First-principles data

- tetragonal Ag2Br7Cs2K (space group I4/mmm, no. 139): r2SCAN+rVV10 orbital-resolved DOS at EF for Ag 4d (eV⁻¹ per Ag atom) 0.29, orbital-resolved DOS at EF for Br 4p (eV⁻¹ per Br atom) 0.22
- Ba3Ge2Te6 (space group I4/mmm): r2SCAN+rVV10 DOS(EF) 0.22 per eV per atom
- rhombohedral N3PTh3 (space group R-3, no. 148): r2SCAN shifted to the HSE06 gap refractive index perpendicular to the c axis at 589 nm 3.02, refractive index for 589 nm light polarised parallel to the c-axis 3.17
- orthorhombic GeTe3Tl2 (space group Pnma, no. 62): r2SCAN+rVV10 mean Tl Bader volume 29.9 Å^3, mean Ge Bader volume 19.7 Å^3, mean Te Bader volume 38.2 Å^3
- LiFeF4 (space group C2/c): r2SCAN+U ΔHf -2.81 eV/atom
- cubic Ag2Ca (space group Fd-3m, no. 227): r2SCAN meta-GGA Vzz(Ca) 0.00 ×10²¹ V/m², Vzz(Ag) -6.88 ×10²¹ V/m², Ag quadrupolar asymmetry parameter ηQ 0.00
- tetragonal Bi2EuIO4 (space group P4/mmm, no. 123): r2SCAN meta-GGA modulus of rigidity 38.9 GPa, Young's modulus 98.5 GPa, Poisson ratio 0.26, calculated density 8.37 g cm⁻³, incompressibility K 63.3 GPa, universal anisotropy 1.2
- Cs2Rb2ZnP2 (space group R-3m): r2SCAN+rVV10 nearest-neighbour Zn–P distance 2.19 Å, nearest-neighbour Rb–P distance 3.54 Å, nearest-neighbour Cs–P distance 3.56 Å
- monoclinic Sn2Sr5 (space group C2/c, no. 15): r2SCAN meta-GGA volume 42.4 A^3/atom
- rhombohedral As2Ni3Sn2 (space group R-3m, no. 166): r2SCAN meta-GGA CIE L* 80, color coordinate a* -1, CIE b* 5, chroma C* 5
- NiPd5Se (space group P4/mmm): HSE06 hybrid DFT computed Eg 0.00 eV
- monoclinic P2SSe3Sn6 (space group C2/m, no. 12): r2SCAN+rVV10 occupied Se 4p band centre relative to EF -3.44 eV, number of 3p electrons per sulfur atom in filled states 4.6, occupied S 3p band centre relative to EF -3.77 eV
- rhombohedral AsLaSY (space group R3m, no. 160): r2SCAN+rVV10 DOS(EF) 0.33 per eV per atom
- triclinic Br5Cu2Li2 (space group P-1, no. 2): r2SCAN+rVV10 CBM effective mass 4.30 m_0
- orthorhombic Ga3La2Ni (space group Fmmm, no. 69): r2SCAN meta-GGA interband ε2 averaged over 800–2500 nm 36
- tetragonal Co2Pd (space group I4/mmm, no. 139): r2SCAN meta-GGA (remark: metallic, and in good metals electrons carry most of the heat) carrier thermal conductivity LσT at 300 K calculated with PBEsol 240 W/(m·K), ratio of bulk to shear moduli (K/G) 2.13, vl 5.52 km s⁻¹, vt 2.97 km s⁻¹, average elastic wave velocity vm 3.31 km s⁻¹, θD 427 K, glass limit of κ_lat 1.2 W/(m·K)